Calculated properties

Task: estimate the optPBE-vdW result for Al2In2N2PAs (Cm).
Answer: density of states within about 0.4 eV of the Fermi level 0.148 states/eV per atom and energy of mixing from In4N2PAs and Al4N2PAs in the Cm structure 8.060 meV/atom